At the HSE06+D3(BJ) level, CuZnBi (Cmcm) (remark: doubtful: it includes the strain energy of another functional's geometry) shows a heat of formation of 0.03 eV/atom.

According to PET-OMat-S (machine-learned potential), monoclinic Pd$_{2}$Cu$_{3}$Ag$_{2}$ (No. 8) has a bulk modulus of 129 GPa.

At the HISS level, orthorhombic ordered InTe$_{0.5}$S$_{0.5}$ (No. 46) shows a hole effective mass (harmonic mean over directions) of 0.322 m_e.

At the r²SCAN+SOC level, hafnium incorporated on the niobium sublattice (HfNb) in tetragonal NbRu$_{2}$Ni (No. 123) (1 of 8 replaced) shows a density of states within about 0.4 eV of the Fermi energy of 0.801 states/eV per atom.

At the DFT (PBEsol) level, neutral rubidium on the cesium site (RbCs) in hexagonal ordered Cs$_{0.5}$Rb$_{0.5}$LaO$_{2}$ (No. 187) (vs. pure elements, 32 atoms/cell) shows a defect formation enthalpy ΔH$_{f}$ of -0.02 eV.

According to MS-PBEl, cubic Nb$_{6}$GaGe (No. 200) has a volume of 17.0 A^3/atom.

At the OFR2 level, cubic Hf$_{3}$ZrO (No. 221) shows a density of states within about 0.4 eV of the Fermi energy of 0.737 states/eV per atom.

At the r2SCAN meta-GGA level, a neutral Ti vacancy in Mg2ZrTiN4 (P2/m) (48-atom cell) shows an average outward displacement of the defect's nearest neighbors of 0.213 Å and a largest atomic shift in the host crystal of 0.233 Å.

According to DFT (PBEsol), a monoclinic Ge$_{2}$Si$_{2}$C(010) slab (No. 8) (thickness t = 7.2 Å) has an ionization potential of 4.88 eV.

According to DFT (PBEsol), a neutral hafnium vacancy (VHf) (15-fold site) in trigonal Hf$_{5}$Mo$_{5}$Ge$_{6}$ (No. 150) (vs. pure elements, 32 atoms/cell) has a defect formation enthalpy ΔH$_{f}$ of 2.71 eV.

At the SevenNet-0 (machine-learned potential) level, iridium incorporated on the cobalt sublattice (IrCo) in cubic Laves phase TiCo$_{2}$ (1 of 16 replaced) shows a substitution energy E$_{sub}$ of -0.48 eV.

According to OFR2, the neutral boron self-interstitial (B$_{i}$) in rhombohedral boron nitride (B-rich limit, 50-atom supercell) (remark: doubtful: it includes the strain energy of another functional's geometry) has a defect formation enthalpy ΔH$_{f}$ of 6.34 eV.

At the SCAN+rVV10 level, monoclinic FeAu$_{5}$ (No. 12) shows a density of states within about 0.4 eV of the Fermi energy of 0.475 states/eV per atom, a spin polarisation in the vicinity of the Fermi level of -41.79 % and a highest spin magnetic moment among all atomic sites of 3.292 μ_B.

At the r²SCAN+D3(BJ) level, a free-standing 2D crystal of hexagonal LaFI$_{2}$ (No. 194) (number of layers: 1) shows an electron affinity of 3.67 eV.

At the DSH level, ScBiSe3 (R3m) shows a theoretical largest E$_{g}$ near the Fermi energy of 1.675 eV and a theoretical electronic gap between occupied and empty levels of 1.675 eV.

At the DFT (PBEsol) level, the (11-20) surface of Sc2CS (P63/mmc) (6.8 Å film) shows a surface formation energy of 1.75 J/m^2.